Q: What does rMS-RPBEl give for Cd2Mg2SSe3 in P3m1?
A: The E_form is -0.92 eV/atom.